When N occupying the oxygen site in amorphous 2:1:2 In-Ga-Zn oxide (O site with Zn–O = 2.01 Å and In–O = 2.08, 2.19, 2.24 Å before defect formation) is calculated with DD-PBE0 (remark: a learned potential made the glass; not checked against measurements, and a related check on crystals missed; one site in one model), the reaction energy of filling the O vacancy (negative if favourable) (from ½N2, charge 0 when empty and -1 when filled, Fermi level at the conduction band minimum) is -0.09 eV and the reaction energy of filling the O vacancy (negative if favourable) (from ½N2, charge +2 when empty and -1 when filled, Fermi level at the conduction band minimum) is -2.12 eV.
We ran HSE06 (relaxed in HSE06) on N on O's site in amorphous InGaZnO4 of low density (5.24 g/cm³) (at an O site originally bonded to Ga at 1.86 Å, Ga at 1.90 Å, Zn at 2.03 Å, Zn at 2.27 Å) (remark: a learned potential made the glass; not checked against measurements, and a related check on crystals missed; one site in one model) and found that its reaction energy of filling the O vacancy (negative if favourable) (from ½N2, charge 0 when empty and -1 when filled, Fermi level at the conduction band minimum) is -0.84 eV and its reaction energy of filling the O vacancy (negative if favourable) (from ½N2, charge +2 when empty and -1 when filled, Fermi level at the conduction band minimum) is -0.53 eV.
When the N-for-O substitution in amorphous In-Ga oxide with 1 In to every 5 Ga (O site, originally CN = 3 with r(O–Ga) = 1.85, 1.90, 1.91 Å) is calculated with HISS (remark: a learned potential made the glass; not checked against measurements, and a related check on crystals missed; one site in one model), the reaction energy of filling the O vacancy (negative if favourable) (from ½N2, charge 0 when empty and -1 when filled, Fermi level at the conduction band minimum) is -2.61 eV and the reaction energy of filling the O vacancy (negative if favourable) (from ½N2, charge +2 when empty and -1 when filled, Fermi level at the conduction band minimum) is -3.96 eV.
We ran HISS on N occupying the oxygen site in amorphous 1:2:1 In-Ga-Zn oxide (O site, originally CN = 3 with r(O–Ga) = 1.88, 1.93, 1.98 Å) (remark: a learned potential made the glass; not checked against measurements, and a related check on crystals missed; one site in one model; includes a lasting rearrangement of the glass) and found that its reaction energy of filling the O vacancy (negative if favourable) (from ½N2, charge 0 when empty and -1 when filled, Fermi level at the conduction band minimum) is -1.13 eV and its reaction energy of filling the O vacancy (negative if favourable) (from ½N2, charge +2 when empty and -1 when filled, Fermi level at the conduction band minimum) is -1.19 eV.
We ran HISS on F on O's site in amorphous In-Ga oxide (In:Ga = 1:2) (at an O site originally bonded to Ga at 1.87 Å, Ga at 1.88 Å, Ga at 2.04 Å) (remark: a learned potential made the glass; not checked against measurements; one site in one model) and found that its reaction energy of filling the O vacancy (negative if favourable) (from ½F2, charge 0 when empty and +1 when filled, Fermi level at the conduction band minimum) is -4.49 eV and its reaction energy of filling the O vacancy (negative if favourable) (from ½F2, charge +2 when empty and +1 when filled, Fermi level at the conduction band minimum) is -4.80 eV.
We ran HSE06 hybrid DFT on F occupying the oxygen site in amorphous 1:3:2 In-Ga-Zn oxide (at the oxygen site bound to gallium at 1.84 and 1.85 Å and to zinc at 1.99 Å before defect formation) (remark: a learned potential made the glass; not checked against measurements; one site in one model) and found that its reaction energy of filling the O vacancy (negative if favourable) (from ½F2, charge 0 when empty and +1 when filled, Fermi level at the conduction band minimum) is -3.63 eV and its reaction energy of filling the O vacancy (negative if favourable) (from ½F2, charge +2 when empty and +1 when filled, Fermi level at the conduction band minimum) is -4.60 eV.
When the F-for-O substitution in amorphous In-Ga oxide with 2 In to every 1 Ga (at the oxygen site bound to gallium at 1.86 and 1.94 Å and to indium at 2.26 Å before defect formation) is calculated with HISS (remark: a learned potential made the glass; not checked against measurements; one site in one model), the reaction energy of filling the O vacancy (negative if favourable) (from ½F2, charge 0 when empty and +1 when filled, Fermi level at the conduction band minimum) is -5.24 eV and the reaction energy of filling the O vacancy (negative if favourable) (from ½F2, charge +2 when empty and +1 when filled, Fermi level at the conduction band minimum) is -4.01 eV.
When N on O's site in amorphous Ga-Zn oxide (Ga:Zn = 5:1) (at an O site originally bonded to Ga at 1.79 Å, Ga at 1.88 Å, Ga at 1.91 Å) is calculated with HSE06 hybrid DFT (remark: a learned potential made the glass; not checked against measurements, and a related check on crystals missed; one site in one model), the reaction energy of filling the O vacancy (negative if favourable) (from ½N2, charge 0 when empty and -1 when filled, Fermi level at the conduction band minimum) is -0.30 eV.
We ran r2SCAN meta-GGA on F on O's site in amorphous In-Ga-Zn oxide (In:Ga:Zn = 2:1:1) (at an O site originally bonded to Ga at 1.87 Å, In at 2.05 Å, In at 2.14 Å) (remark: a learned potential made the glass; not checked against measurements; one site in one model) and found that its reaction energy of filling the O vacancy (negative if favourable) (from ½F2, charge 0 when empty and +1 when filled, Fermi level at the conduction band minimum) is -4.37 eV and its reaction energy of filling the O vacancy (negative if favourable) (from ½F2, charge +2 when empty and +1 when filled, Fermi level at the conduction band minimum) is -4.89 eV.
When N on O's site in amorphous Ga-Zn oxide (Ga:Zn = 1:1) (at an O site originally bonded to Ga at 1.84 Å, Ga at 1.89 Å, Zn at 1.91 Å) is calculated with HSE06 hybrid DFT (remark: a learned potential made the glass; not checked against measurements, and a related check on crystals missed; one site in one model), the reaction energy of filling the O vacancy (negative if favourable) (from ½N2, charge 0 when empty and -1 when filled, Fermi level at the conduction band minimum) is -0.55 eV and the reaction energy of filling the O vacancy (negative if favourable) (from ½N2, charge +2 when empty and -1 when filled, Fermi level at the conduction band minimum) is -1.99 eV.
When N occupying the oxygen site in amorphous 3:1:1 In-Ga-Zn oxide (O site with Ga–O = 1.87 Å and In–O = 2.18, 2.25, 2.30 Å before defect formation) is calculated with r2SCAN meta-GGA (remark: a learned potential made the glass; not checked against measurements, and a related check on crystals missed; one site in one model), the reaction energy of filling the O vacancy (negative if favourable) (from ½N2, charge 0 when empty and -1 when filled, Fermi level at the conduction band minimum) is 0.18 eV and the reaction energy of filling the O vacancy (negative if favourable) (from ½N2, charge +2 when empty and -1 when filled, Fermi level at the conduction band minimum) is 0.49 eV.
We ran r2SCAN meta-GGA on Cl occupying the oxygen site in amorphous 3:2:1 In-Ga-Zn oxide (at an O site with original Ga–O bonds of 1.88 and 1.89 Å and In–O bonds of 2.25 and 2.29 Å) (remark: a learned potential made the glass; not checked against measurements; one site in one model) and found that its reaction energy of filling the O vacancy (negative if favourable) (from ½Cl2, charge 0 when empty and +1 when filled, Fermi level at the conduction band minimum) is -1.30 eV and its reaction energy of filling the O vacancy (negative if favourable) (from ½Cl2, charge +2 when empty and +1 when filled, Fermi level at the conduction band minimum) is -1.38 eV.
We ran r2SCAN meta-GGA on F occupying the oxygen site in amorphous 2:1:3 In-Ga-Zn oxide (at the oxygen site bound to zinc at 1.85 and 2.10 Å and to indium at 2.15 Å before defect formation) (remark: a learned potential made the glass; not checked against measurements; one site in one model) and found that its reaction energy of filling the O vacancy (negative if favourable) (from ½F2, charge 0 when empty and +1 when filled, Fermi level at the conduction band minimum) is -4.82 eV and its reaction energy of filling the O vacancy (negative if favourable) (from ½F2, charge +2 when empty and +1 when filled, Fermi level at the conduction band minimum) is -4.34 eV.
We ran r2SCAN meta-GGA on F on O's site in amorphous In-Ga oxide (In:Ga = 3:1) (at an O site originally bonded to In at 2.06 Å, In at 2.07 Å, In at 2.10 Å) (remark: a learned potential made the glass; not checked against measurements; one site in one model) and found that its reaction energy of filling the O vacancy (negative if favourable) (from ½F2, charge 0 when empty and +1 when filled, Fermi level at the conduction band minimum) is -5.11 eV and its reaction energy of filling the O vacancy (negative if favourable) (from ½F2, charge +2 when empty and +1 when filled, Fermi level at the conduction band minimum) is -4.22 eV.
We ran HSE06 (relaxed in HSE06) on F on O's site in amorphous In-Ga-Zn oxide (In:Ga:Zn = 5:1:6) (at an O site originally bonded to Zn at 1.91 Å, Zn at 1.93 Å, Zn at 1.94 Å, Zn at 1.98 Å) (remark: a learned potential made the glass; not checked against measurements; one site in one model) and found that its reaction energy of filling the O vacancy (negative if favourable) (from ½F2, charge 0 when empty and +1 when filled, Fermi level at the conduction band minimum) is -4.34 eV and its reaction energy of filling the O vacancy (negative if favourable) (from ½F2, charge +2 when empty and +1 when filled, Fermi level at the conduction band minimum) is -4.58 eV.
When the Cl-for-O substitution in amorphous In-Zn oxide with 2 In to every 1 Zn (on a fourfold-coordinated O site with In (2.11, 2.14, 2.16 Å) and Zn (2.39 Å) neighbors in the pristine host) is calculated with DD-PBE0 (remark: a learned potential made the glass; not checked against measurements; one site in one model), the reaction energy of filling the O vacancy (negative if favourable) (from ½Cl2, charge 0 when empty and +1 when filled, Fermi level at the conduction band minimum) is -1.99 eV and the reaction energy of filling the O vacancy (negative if favourable) (from ½Cl2, charge +2 when empty and +1 when filled, Fermi level at the conduction band minimum) is -0.59 eV.
When the O-site N dopant in a-Ga2O3 (O site, originally CN = 3 with r(O–Ga) = 1.82, 1.91, 1.95 Å) is calculated with HISS (remark: a learned potential made the glass; not checked against measurements, and a related check on crystals missed; one site in one model), the reaction energy of filling the O vacancy (negative if favourable) (from ½N2, charge 0 when empty and -1 when filled, Fermi level at the conduction band minimum) is -0.88 eV and the reaction energy of filling the O vacancy (negative if favourable) (from ½N2, charge +2 when empty and -1 when filled, Fermi level at the conduction band minimum) is -2.82 eV.
When the N-for-O substitution in amorphous Ga-Zn oxide with 1 Ga to every 2 Zn (O site with Ga–O = 1.85 Å and Zn–O = 1.97, 2.02, 2.12 Å before defect formation) is calculated with DD-PBE0 (remark: a learned potential made the glass; not checked against measurements, and a related check on crystals missed; one site in one model), the reaction energy of filling the O vacancy (negative if favourable) (from ½N2, charge 0 when empty and -1 when filled, Fermi level at the conduction band minimum) is -0.14 eV and the reaction energy of filling the O vacancy (negative if favourable) (from ½N2, charge +2 when empty and -1 when filled, Fermi level at the conduction band minimum) is -1.82 eV.
We ran r2SCAN meta-GGA on F occupying the oxygen site in amorphous 1:1:2 In-Ga-Zn oxide (O site, original bond lengths 1.90 Å (Ga), 2.08 Å (Zn), 2.09 Å (In), 2.25 Å (Zn)) (remark: a learned potential made the glass; not checked against measurements; one site in one model; includes a lasting rearrangement of the glass) and found that its reaction energy of filling the O vacancy (negative if favourable) (from ½F2, charge 0 when empty and +1 when filled, Fermi level at the conduction band minimum) is -3.93 eV and its reaction energy of filling the O vacancy (negative if favourable) (from ½F2, charge +2 when empty and +1 when filled, Fermi level at the conduction band minimum) is -3.70 eV.
We ran r2SCAN meta-GGA on F on O's site in amorphous In-Zn oxide (In:Zn = 5:1) (at an O site originally bonded to Zn at 1.90 Å, In at 2.09 Å, In at 2.22 Å) (remark: a learned potential made the glass; not checked against measurements; one site in one model) and found that its reaction energy of filling the O vacancy (negative if favourable) (from ½F2, charge 0 when empty and +1 when filled, Fermi level at the conduction band minimum) is -6.69 eV and its reaction energy of filling the O vacancy (negative if favourable) (from ½F2, charge +2 when empty and +1 when filled, Fermi level at the conduction band minimum) is -3.64 eV.
When the N-for-O substitution in amorphous In-Zn oxide with 1 In to every 3 Zn (O site with Zn–O = 2.02 Å and In–O = 2.11, 2.11, 2.45 Å before defect formation) is calculated with DD-PBE0 (remark: a learned potential made the glass; not checked against measurements, and a related check on crystals missed; one site in one model), the reaction energy of filling the O vacancy (negative if favourable) (from ½N2, charge 0 when empty and -1 when filled, Fermi level at the conduction band minimum) is 0.55 eV and the reaction energy of filling the O vacancy (negative if favourable) (from ½N2, charge +2 when empty and -1 when filled, Fermi level at the conduction band minimum) is 0.88 eV.
We ran DD-PBE0 on the N-for-O substitution in amorphous In-Zn oxide with 1 In to every 2 Zn (4-fold O site, pre-defect In–O distances 2.11/2.13/2.26/2.32 Å) (remark: a learned potential made the glass; not checked against measurements, and a related check on crystals missed; one site in one model) and found that its reaction energy of filling the O vacancy (negative if favourable) (from ½N2, charge 0 when empty and -1 when filled, Fermi level at the conduction band minimum) is 0.47 eV and its reaction energy of filling the O vacancy (negative if favourable) (from ½N2, charge +2 when empty and -1 when filled, Fermi level at the conduction band minimum) is -0.48 eV.
We ran r2SCAN meta-GGA on F occupying the oxygen site in amorphous 4:1:1 In-Ga-Zn oxide (mean of the values at the individual sites) (remark: a learned potential made the glass; not checked against measurements; the sites that gave a value needn't be typical) and found that its reaction energy of filling the O vacancy (negative if favourable) (from ½F2, charge 0 when empty and +1 when filled, Fermi level at the conduction band minimum) is -5.11 eV and its reaction energy of filling the O vacancy (negative if favourable) (from ½F2, charge +2 when empty and +1 when filled, Fermi level at the conduction band minimum) is -4.05 eV.